| formula | case | theory | volume per cation site [Å³] |
|---|---|---|---|
| antipolar orthorhombic Hf0.5Zr0.5O2 (space group Pbca) with substitutional calcium at 3.12% of cation sites, charge-compensating vacancies at 1.56% of O sites and uncompensated vacancies at another 1.56% of O sites | fully relaxed, single Zr16Hf15CaO62 SQS | r2SCAN+rVV10 | 33.48 |
| antipolar orthorhombic (Pbca) HfO2 with Sc on 12.5% of the cation sites and Ta on 12.5% of the cation sites | stress-free, one quasi-random Hf24Sc4Ta4O64 cell | r2SCAN+rVV10 | 32.46 |